{"formula": "In₈PAs₆Sb", "sg": "Cm", "case": "neutral antisite Sb on the As sublattice (Sb_As) (site 5 of 6), 32-atom host supercell, chemical potentials taken from the elemental phases", "xc": "HSE06", "remark": "doubtful: it includes the strain energy of another functional's geometry", "formation energy [eV]": 0.39}
{"formula": "In5N3As2", "sg": "R-3m", "case": "(11-20) surface, 3.5 Å film", "xc": "HSE12s", "calculated smallest direct gap [eV]": 1.162}
{"formula": "YBaNO", "sg": "Pca2₁", "case": "(100) facet, 10.7 Å thin film", "xc": "PBEsol", "ionization potential [eV]": 2.67}
{"formula": "CoAgCu2", "sg": "R3m", "case": "(11-20) surface, 7.8 Å film", "xc": "HSE06", "density of states within about 0.2 eV of the Fermi level [states/eV per atom]": 0.298, "spin polarisation near the Fermi level [%]": -9.14, "largest spin moment on one atom [μB]": 2.083}
{"formula": "NiPt₂Co₃Fe₆", "sg": "P4mm", "xc": "SevenNet-0 (machine-learned potential)", "formation energy [eV per atom]": -0.11}
{"formula": "Al₆PdLa₂", "case": "thin film exposing the (101̄0) face, slab thickness of about 10 Å, indexed in the ordered cell, Al atoms nearest the surface replaced with In", "xc": "vdW-DF-cx", "density of states within about 0.2 eV of the Fermi level [states/eV per atom]": 0.485}
{"formula": "Fe7Pt6", "sg": "R-3m", "case": "(10-11) surface, 12.2 Å film", "xc": "PET-OMat-S (machine-learned potential)", "surface energy [J/m²]": 1.96}
{"formula": "ordered La₄Si₀.₅Ge₂.₅", "sg": "I4̄", "case": "neutral La self-interstitial (Laᵢ), 28-atom host supercell, chemical potentials taken from the elemental phases", "xc": "LDA", "remark": "doubtful: it includes the strain energy of another functional's geometry", "formation energy [eV]": 1.28}
{"formula": "Na6Ca3Ge3Se2Br16", "sg": "P1", "case": "middle pair", "xc": "r²SCAN+D3(BJ)-ATM", "interaction energy of the pair (negative for attraction) [eV]": -1.053}
{"formula": "NbCoAl", "sg": "I4mm", "case": "Ti substituting for Nb, 1 in 9", "xc": "r2SCAN", "lattice constant a [Å]": 2.898, "lattice constant c [Å]": 10.11, "mean distance from the doped site to its 14 nearest neighbours [Å]": 2.861, "change in volume per atom [%]": -0.415}
{"formula": "Sn₂Pd₄MgSr", "sg": "R3̄m", "case": "(112̄0) facet, 6.8 Å thin film", "xc": "MACE-MPA-0 (machine-learned potential)", "surface energy [J/m²]": 0.80}
{"formula": "Ti₅Mg", "sg": "P6̄m2", "xc": "PBEsol", "volume [Å³ per atom]": 17.5}
{"formula": "GeS₂O₈", "sg": "C2/m", "case": "neutral Li in an interstitial position (Liᵢ), 33-atom host supercell, chemical potentials taken from the elemental phases", "xc": "rVV10", "formation energy [eV]": -3.13}
{"formula": "Al₃Tl₃Se₄Te₂", "sg": "Cm", "xc": "r²SCAN+D3(BJ)", "formation energy [eV per atom]": -0.44}
{"formula": "NiScMg", "case": "thin film exposing the (001) face, slab thickness of about 8 Å, indexed in the ordered cell, Mg atoms nearest the surface replaced with In", "xc": "MS-PBEl", "work function [eV]": 3.64}
{"formula": "Ag₂Ba₂AsSb", "sg": "P6̄m2", "case": "neutral As vacancy defect (Vac_As), 24-atom host supercell, chemical potentials taken from the elemental phases", "xc": "r²SCAN+D4", "formation energy [eV]": 3.43}
{"formula": "Gd2S3-type Y₂O₃", "xc": "HSE06", "calculated band gap [eV]": 4.32, "observed": "Y2O3 (Ia-3): band gap 5.6 eV (approximate)"}
{"formula": "Sn₄CoSc", "sg": "Fmmm", "case": "Fe-on-Co substitution (Fe_Co), 1-in-4 replacement", "xc": "PBEsol", "substitution energy [eV]": 0.33}
{"formula": "Mo₄Ta₃", "case": "thin film exposing the (001) face, roughly 11 Å in thickness, a {100} face of the cubic parent, outermost molybdenum substituted with tungsten", "xc": "LDA", "density of states within about 0.2 eV of the Fermi level [states/eV per atom]": 1.544}
{"formula": "AgCsBr₂", "case": "thin film exposing the (100) face, ≈10-Å-thick layer", "xc": "HSE06", "calculated smallest direct gap [eV]": 3.683}
{"formula": "Al₄In₃ScN₈", "sg": "C2", "case": "neutral antisite Sc on the In sublattice (Sc_In) (site 2 of 2), periodic cell with 32 atoms", "xc": "r2SCAN", "calculated widest gap near the Fermi level [eV]": 2.598, "calculated gap between filled and empty levels [eV]": 2.598}
{"formula": "CaGe₂O₅", "sg": "P1̄", "case": "Rh-on-Ge substitution (Rh_Ge) (site 1 of 3), 1-in-8 replacement", "xc": "r2SCAN", "remark": "doubtful: two programs disagree under PBEsol", "substitution energy [eV]": 3.21}
{"formula": "SnGa₂ZnSr", "sg": "Imm2", "case": "(100) facet, 8.9 Å thin film", "xc": "rMS-RPBEl", "remark": "doubtful", "density of states within about 0.2 eV of the Fermi level [states/eV per atom]": 0.345}
{"formula": "MoCr", "sg": "Fd-3m", "case": "(311) surface, 7.2 Å film", "xc": "mBEEF", "calculated band gap [eV]": 0.00}
{"formula": "Hg₂Cd₂SrBa", "sg": "Imm2", "xc": "HSE06", "calculated band gap [eV]": 0.00}
{"formula": "Ir₃AgLa₂Ge₄", "sg": "C222", "case": "Mn-on-Ir substitution (Mn_Ir) (4-fold site), 1-in-9 replacement", "xc": "PBEsol", "density of states within about 0.4 eV of the Fermi level [states/eV per atom]": 0.605, "spin polarisation near the Fermi level [%]": -3.59, "net spin moment of the cell [μB]": 3.494, "largest spin moment on one atom [μB]": 3.546}
{"formula": "Ti2MoAl", "sg": "P4/mmm", "case": "neutral Mo vacancy, 32-atom cell, from the pure elements", "xc": "PBEsol", "formation energy [eV]": 2.55}
{"formula": "TaInBaO₅", "case": "thin film exposing the (110) face, slab thickness of about 11 Å, indexed in the ordered cell, Ba atoms nearest the surface replaced with Ca", "xc": "r2SCAN", "electron affinity [eV]": 3.42}
{"formula": "AgAuBaGe₂", "sg": "I4̄m2", "case": "neutral Au vacancy defect (Vac_Au), periodic cell with 25 atoms", "xc": "PBEsol", "density of states within about 0.4 eV of the Fermi level [states/eV per atom]": 0.395}
{"formula": "Ga₄Zn₂Y₃", "sg": "C2/m", "case": "In-on-Ga substitution (In_Ga) (next to 2 Ga and 1 Zn), 1-in-12 replacement", "xc": "TASK", "density of states within about 0.4 eV of the Fermi level [states/eV per atom]": 0.364}
{"formula": "Li₂KAs", "sg": "R3̄m", "case": "S-on-As substitution (S_As), 1-in-16 replacement", "xc": "PBEsol", "remark": "doubtful", "net spin moment of the cell [μB]": 0.001, "largest spin moment on one atom [μB]": 0.000}
{"formula": "Ga₇Zn₂Ca₂Sr", "sg": "R3̄m", "xc": "r2SCAN", "elastic constant C33 [GPa]": 110.6, "elastic constant C44 [GPa]": 37.61, "highest zone-centre vibration of the computed cell [cm⁻¹]": 217.4, "energy of mixing from SrCa2Zn9 and SrCa2Ga9 in the R-3m structure [meV/atom]": -52.33, "Poisson's ratio (Hill average)": 0.249, "longitudinal speed of sound in a polycrystal [km/s]": 4.382}